Simulation summary

| compound | symmetry | functional | formation energy [eV per atom] |
|---|---|---|---|
| In₄Al₄PAs₇ | #160 | PBEsol | -0.3 |